Task: estimate the PBEsol result for the (010) surface of Ca2CdAsBi (Cmc21) (8.1 Å film).
Answer: valence band maximum below the vacuum level 3.0 eV